First-principles data

We ran r2SCAN on the (110) surface of BaCa4Zn in P4/mmm (10.8 Å film) and found that its computed band gap is 0.00 eV.
We ran SevenNet-l3i5 (machine-learned potential) on the neutral v(S) defect in cubic PdPS in No. 198 (24-atom cell, chemical potentials of the pure elements) and found that its formation energy is 1.27 eV.
When the Cu(Ag) defect in tetragonal SnAg2BeTe4 in No. 121 (sublattice concentration 1/8) is calculated with LDA (remark: doubtful: the average over energy may be far from the value at the Fermi level itself, and can even change the other way), the density of states within about 0.4 eV of the Fermi level is 0.270 states/eV per atom.
We ran PBEsol on Mo substituting for Fe in FeIr3 in Pm-3m (25% Mo) and found that its lattice constant a is 3.798 Å and its mean distance from the doped site to its 12 nearest neighbours is 2.695 Å.
We ran SevenNet-0 (machine-learned potential) on monoclinic IrScO4 in No. 14 (remark: without LO-TO splitting) and found that its highest zone-center phonon frequency is 627 cm-1.
When the I(S) defect (site 4 of 4) in rhombohedral ZnCd5S6 in No. 146 (sublattice concentration 1/12) is calculated with PBEsol, the substitution energy is 1.35 eV.
When tetragonal SnLa4Se3 in No. 139 is calculated with PET-MAD-S 1.6 (machine-learned potential), the shear modulus (Hill average) is 27.59 GPa, the Young's modulus (Hill average) is 72.12 GPa, the elastic constant C11 is 137.5 GPa, the elastic constant C12 is 24.73 GPa, the elastic constant C13 is 22.44 GPa and the elastic constant C33 is 145.5 GPa.
We ran PET-MAD-S 1.6 (machine-learned potential) on monoclinic Pb3S2Se(010) surface in No. 11 (t_film = 6.3 Å) and found that its surface energy is 0.53 J/m2.
When a two-dimensional crystal of lizardite (Mg3H4Si2O9) in No. 157 (thickness 1 layer) is calculated with rVV10, the formation energy is -2.31 eV/atom.
We ran HSE06+D3(BJ) on the neutral v(Te) defect (site 1 of 3) in monoclinic Hf5Se7Te3 in No. 8 (30-atom cell, chemical potentials of the pure elements) (remark: doubtful: it includes the strain energy of another functional's geometry) and found that its formation energy is 3.84 eV.
We ran r2SCAN+D4 on monoclinic Bi5SbS9 in No. 8 and found that its hole mass (harmonic mean over directions) is 0.831 m_e.
When monoclinic CrLaOSe2(010) surface in No. 12 (t_film = 3.9 Å) is calculated with HSE06, the net magnetic moment is 0.60 μB/atom.
We ran MACE-MPA-0 (machine-learned potential) on the neutral v(C) defect (next to 3 Hf and 3 Zr) in trigonal Hf3ZrC2Sn2 in No. 156 (32-atom cell, chemical potentials of the pure elements) and found that its formation energy is 3.17 eV.
We ran r2SCAN+D3(BJ) on a two-dimensional crystal of monoclinic WNb3Se8 in No. 8 (thickness 1 layer) and found that its cleavage energy is 0.47 J/m2.
When the Te(P) defect in tetragonal Ga4PAsSb2 in No. 82 (sublattice concentration 1/4) is calculated with HSE06 (remark: doubtful: it includes the strain energy of another functional's geometry), the substitution energy is 1.20 eV.
When a neutral O vacancy (next to 4 Mg and 2 V) in Mg3VO4 in P2/c (32-atom cell, from the pure elements) is calculated with BEEF-vdW (remark: doubtful: it includes the strain energy of another functional's geometry), the formation energy is 5.88 eV.